Simulation summary

[PBEsol] SnLi2O3 (#65): GH = 40.46 GPa, aggregate Young's modulus Y (VRH) = 109.0 GPa, Poisson's ratio νH in the Hill approximation = 0.347, longitudinal sound speed in the polycrystalline material = 6.003 km s⁻¹, polycrystalline shear wave velocity = 2.902 km s⁻¹
[HSE06] MgSnCl6 (R-3): wavenumber of the lowest-lying optical phonon at the Brillouin zone centre (negative if imaginary) = 92.67 1/cm
[r2SCAN] Ti4InAlC2 (P-6m2): DOS within ~0.2 eV of EF = 0.302 states/eV per atom
[LDA] L10 AlTi: cell volume per atom = 15.2 Å3/atom
[mTASK] CaGeN (#129), uniaxial strain ∥ [001]: +3%, transverse dimensions constant: calculated bandgap energy = 0.00 eV
[HSE06] ZrTiAu2Al2 (C2/m): cell volume per atom = 17.3 Å3/atom
[PBEsol] PbBa4TeSe4 (#87): elastic stiffness c13 = 12.87 GPa, elastic stiffness c33 = 98.31 GPa, elastic stiffness c44 = 13.42 GPa, Poisson's ratio νH in the Hill approximation = 0.274, longitudinal sound speed in the polycrystalline material = 3.466 km s⁻¹, polycrystalline shear wave velocity = 1.934 km s⁻¹
[r2SCAN] MoVNb2C4 (#160): DOS within ~0.2 eV of EF = 0.429 states/eV per atom
[SOGGA11] RuW2Mo3 (#123), in the unit cell of Ta3W2Ru: DOS within ~0.2 eV of EF = 1.047 states/eV per atom
[PBEsol] SrCa2S3 (P-3m1): bulk elastic modulus = 59 GPa
[r2SCAN+D4] Mg3BeTeS3 (#160): formation enthalpy = -1.33 eV atom⁻¹
[r2SCAN] ordered Ga0.5Al0.5P0.25As0.75 (#42), (001) plane strained biaxially by +0.75% (remark: without LO-TO splitting): highest optical phonon frequency at Γ = 412 1/cm
[PET-OMat-S (machine-learned potential)] Ag4AuSn (C2): formation enthalpy = -0.05 eV atom⁻¹
[PBEsol] CdAs2 (#98), under 4.5 GPa: relative volume variation = -8.054 %
[OFR2] HgRuMo (#107): DOS within ~0.2 eV of EF = 0.762 states/eV per atom, Fermi velocity averaged over the Fermi surface = 4.067 10⁵ m/s
[r2SCAN] NaRb2AsCl6 (#225): median optical transition energy E_med = 8.219 eV
[r2SCAN] ordered Mg0.5Zn0.5Te (#115): static εr = 8.9
[PBEsol] ordered Mg0.25Hg0.75S0.75Te0.25 (#31): GH = 14.69 GPa, aggregate Young's modulus Y (VRH) = 40.31 GPa, Poisson's ratio νH in the Hill approximation = 0.372, longitudinal sound speed in the polycrystalline material = 3.308 km s⁻¹, polycrystalline shear wave velocity = 1.492 km s⁻¹
[MS-B86bl] SrCr2Sb2 (P-3m1): net magnetization = 1.60 μB per atom
[r2SCAN] Al3RhS6 (#148) (remark: without LO-TO splitting): highest optical phonon frequency at Γ = 398 1/cm
[MACE-MPA-0 (machine-learned potential)] K2CaMg2Te4 (C2/m) (remark: without LO-TO splitting): highest optical phonon frequency at Γ = 270 1/cm
[r2SCAN] Hf2B (#160): DOS within ~0.2 eV of EF = 0.531 states/eV per atom
[PET-MAD-S 1.6 (machine-learned potential)] BiSrBS4 (#12): formation enthalpy = -1.09 eV atom⁻¹
[rev-vdW-DF2] Ti2Ba3S6 (#139), ε_biax = +1% in the (001) plane, all other strains zero: DOS within ~0.4 eV of EF = 0.651 states/eV per atom, spin polarization P close to the Fermi level = 15.10 %, maximum atom-resolved spin moment = 0.188 Bohr magnetons